compound, space group, system, functional, remark, ΔHf [eV per atom], measured
Ag1 Ba1 O4 Sb1, P-42c, -, LAK, -, -1.67, -
Ba5Sb2OSe, P4/mmm, -, HSE06, -, -1.78, -
dolomite-type CdMgC2O6, R-3, -, r2SCAN+rVV10, doubtful: it includes the strain energy of another functional's geometry, -1.93, -
S4 W1 Zr1, Cmm2, -, HSE06+D3(BJ), doubtful: it includes the strain energy of another functional's geometry, -1.15, -
Mg2 S4 Sn1, Fd-3m, -, r2SCAN, -, -1.14, -
C1 Hf1 Ta2, Cmmm, -, RPA@r2SCAN, -, -0.47, -
Mo4 Ta1 Ti1, F-43m, -, rev-vdW-DF2, doubtful: it includes the strain energy of another functional's geometry, 0.02, -
Ni3 Sb1, P63/mmc, -, HSE06, -, -0.15, "Ni3 Sb1 (δ, Pmmn): formation enthalpy -75.3 kJ/mol"
CrAl4, I4/m, spins ferromagnetic, PBEsol, -, -0.06, "CrAl4 (ε): formation enthalpy -85.9 kJ/mol, or -0.178 eV/atom"
Cu2ZnGeSe3Te, Cm, -, r2SCAN, doubtful: it includes the strain energy of another functional's geometry, -0.37, -
Sc2Co9Ga, P4/mmm, -, r2SCAN, doubtful: it includes the strain energy of another functional's geometry, -0.05, -
O6 Sn2 Ti1, P-31m, P-31m atomic arrangement with 33% mixed pairs, MS0, doubtful: it includes the strain energy of another functional's geometry, -2.25, -
ZrHfMoN3, I4mm, -, r2SCAN, -, -1.45, -
Al1 Bi3 Ga3 P1, Pmm2, -, PBEsol, -, 0.00, -
Sr1 Te3, P-421m, -, SevenNet-0 (machine-learned potential), doubtful, -0.86, -
Ir1 O8 S1 Se1, Cm, -, MACE-MPA-0+D3(BJ) (machine-learned potential), -, -0.92, -
Ge1 Sc2 Se4, Fd-3m, -, LDA, -, -1.30, -
Ta7Pt, I4/mmm, -, SOGGA11, doubtful: it includes the strain energy of another functional's geometry, -0.21, -
Co1 Ge4 Pt3 Zr4, Pm, -, LDA, doubtful: it includes the strain energy of another functional's geometry, -0.99, -
Hf3 Li1 O6, Cm, -, MACE-MPA-0 (machine-learned potential), -, -3.36, -
Ag6 Nb1 P1 S8, P-4m2, -, PBEsol, -, -0.28, -
Fe8 Mn1 Pd1 Pt2, Amm2, -, r2SCAN, not the ground state, -0.12, -
Mg1 Pb2 Te4 Zn1, Pm, -, PET-MAD-S 1.6 (machine-learned potential), -, -0.57, -
Ag2 Sn5, C2/m, -, AM05, -, 0.05, -
Nb2Co3Si, P63/mmc, -, r2SCAN, -, -0.37, -
Co1 Cu8 Pt4 Rh1, P2/m, -, PBEsol, -, -0.04, -
Hf5 S2 Se6 Te2, P3m1, -, r2SCAN+D3(BJ), -, -1.50, -
Cd1 Hg1 O7 Zn5, R3m, -, MACE-MPA-0 (machine-learned potential), -, -1.29, -
ZrTi3B2, P1, P1 order with 46% unlike pairs, PET-OMat-S (machine-learned potential), -, -0.48, -
Ir1 La1 Lu5 S2, Amm2, -, MS-PBEl, doubtful: it includes the strain energy of another functional's geometry, -0.81, -
Co2 Ni5 Pt5, C2/m, -, SevenNet-0 (machine-learned potential), -, -0.07, -
CuNiO2, C2/m, -, PBEsol, -, -0.76, -